1. ZrNb5N6 (R32), neutral missing nitrogen atom (V_{N}), 48-atom cell, from the pure elements: r²SCAN+D3(BJ)-ATM+SOC (remark: doubtful: it includes the strain energy of another functional's geometry) defect formation energy 3.3 eV
2. VMn3Te8 (R-3m): rVV10 lowest optical phonon at the zone centre (negative if imaginary) 61.36 cm⁻¹
3. Ti2CoNiGe2 (Pmc21): r²SCAN-L calculated band gap 0.0 eV
4. calcium difluoride (Fm-3m), niobium dopant on a calcium site (Nb_{Ca}), 5% Nb: PBEsol+SOC (remark: doubtful: a missing or small moment may come from starting with too little spin, or none) net spin moment of the cell 1.006 μB, largest spin moment on one atom 0.784 μB
5. Co3Cu2 (R-3m): DFT-r2SCAN net moment 1.1 μB/atom
6. Ca3MgS3O (Amm2): mBJ mean electron mass 0.61 m_e
7. Hg3Zn5S4Se4 (Pm), neutral mercury on the zinc site (Hg_{Zn}) (site 2 of 5), 32-atom cell: DFT-HSE06 calculated widest gap near the Fermi level 1.362 eV, calculated gap between filled and empty levels 1.362 eV
8. Pt2Pd9Cu (P4/mmm), neutral copper on the platinum site (Cu_{Pt}), 48-atom cell, from the pure elements: PET-MAD-S 1.6 (machine-learned potential) defect formation energy -0.1 eV
9. Mg4TiSiO8 (C2/m), neutral Mg vacancy (6-fold site), 28-atom cell: DFT-PBEsol net spin moment of the cell 2 μB, largest spin moment on one atom 0.329 μB
10. BaSr2Fe2SnO9 (P-3m1): DFT-r2SCAN (remark: doubtful: the cell and its end members may not have kept one structure) energy of mixing from Sr3Fe2SnO9 and Ba3Fe2SnO9 in the P-3m1 structure 6.721 meV/atom
11. beta-TeI (C2/m), sheet, 2 layers: HSE06+D3(BJ) ionization energy 6.4 eV
12. InRhO3 perovskite (100) surface, 8.1 Å film: DFT-r2SCAN electron affinity 4.7 eV